Simulation summary

Formula  Space group  Case  Theory  Calculated electronic band gap [eV]
Mg4Ag3Ge  R-3m  (11-20) surface plane, t_film = 11.6 Å  HSE06  0.00
RuNi2Cu2  R-3m  -  r2SCAN+rVV10  0.00
Ga2S2Te  I41md  -  evGW0@r2SCAN  3.76
Nb2Mo3  P4/mmm  (110) surface plane, t_film = 4.5 Å  HSE06  0.00
Rh2Pd13  P-1  -  PBEsol  0.00
NbMo6  R-3m  (0001) surface plane, t_film = 6.4 Å  r2SCAN  0.00
Si2S  P21/m  -  BEEF-vdW  0.35
Rb4NaAgLi2Te4  I-42m  -  Hartree-Fock  8.11